Calculated properties

We ran DFT (r2SCAN) on an O atom (bonded to 2 In and 2 Ga at 2.04 to 2.20 Å) in amorphous-phase InGaZnO4 (defect-free quenched configuration #6) (remark: such values missed their lab check; a learned potential made the glass) and found that its C_Q(¹⁷O) is 2.67 MHz and its asymmetry parameter η of the electric field gradient tensor is 0.43.